compound & space group & theory & result \\
\hline
Mn4FeGa & Cmmm & r2SCAN & maximum local magnetic moment 3.48 Bohr magnetons; μ_0M_s 0.00 T; absolute DOS spin polarization at E_F 0.00 %; energy of the lowest non-ferromagnetic order relative to the ferromagnetic state -118 meV per magnetic atom \\
Li4CuAl3O8 & R-3m & r2SCAN & maximum local magnetic moment 1.00 Bohr magnetons; μ_0M_s 0.00 T; energy of the lowest non-ferromagnetic order relative to the ferromagnetic state -39 meV per magnetic atom \\
Mn4Co8Ga3Si & Pm-3m & r2SCAN & maximum local magnetic moment 3.24 Bohr magnetons; μ_0M_s 1.14 T; absolute DOS spin polarization at E_F 51 %; energy of the lowest non-ferromagnetic order relative to the ferromagnetic state 61 meV per magnetic atom \\
Pb16CrTi15O48 & Fm-3m & PBEsol & maximum local magnetic moment 1.51 Bohr magnetons; μ_0M_s 0.02 T; absolute DOS spin polarization at E_F 100 %; energy of the lowest non-ferromagnetic order relative to the ferromagnetic state 4 meV per magnetic atom \\